r2SCAN+rVV10 predicts that the reaction Hf(OtBu)4 → C16H35HfO4* + H* (by C-H scission; Hf(OtBu)4 = tetrakis(tert-butoxo)hafnium) at a full inhibitor layer of acetylacetone (enol) (bound by Hacac → C5H7O2* + ½ H2; 2.7 per nm²), less one molecule per cell, on clean W(110) (1.48 nm² periodic slab model) has a Bader charge of the reacting W atom at the transition state of 0.27 e, a Bader charge of the reacting C atom at the transition state of -0.25 e and a Bader charge of the reacting H atom at the transition state of -0.15 e.